Computed values

Mg3Rh3Bi (R-3m, no. 166), Bi-site Au, 1 out of 4 by DFT-PBEsol → DOS within ~0.4 eV of E_F 0.281 states/eV per atom